DFT results

| Compound | Theory | Remark | Schottky barrier to the conduction band [eV] | Schottky barrier to the valence band [eV] |
|---|---|---|---|---|
| Ti2GaN(0001)/cubic ZnS(110) interface | r2SCAN+rVV10 with HSE06 band edges | this method failed a lab check: a barrier's change between two metals on one substrate | 0.662 | 2.74 |